Calculated properties

formula  space group  theory  remark  enthalpy of mixing ΔH_mix from the I4/m end members Sr₂HfTiO₆ and Pb₂HfTiO₆ [meV per atom]
SrPbHfTiO6  I-4  SevenNet-l3i5 (machine-learned potential)  doubtful: the cell and its end members may not have kept one structure  -0.546